Simulation summary

beta-bismuth tetratitanate, -1% biaxial strain parallel to (001)
functional: DD-r2SCANH
calculated smallest direct gap: 4.359 eV